| Formula | System | Method | Remark | ⟨Z*_aa⟩ of H [e] | Mean Born charge of hydrogen in the b direction [e] | Mean Z*_cc(H) [e] |
|---|---|---|---|---|---|---|
| perovskite BaTiO3 supercell of 8 formula units with 1 Ti replaced by Al and 1 H added interstitially | lowest-energy config. found, stress = 0, SG P1, pseudocubic a ≤ b ≤ c | PBEsol on r²SCAN+rVV10 geometries | not checked against measurements | 0.35 | 0.48 | 0.72 |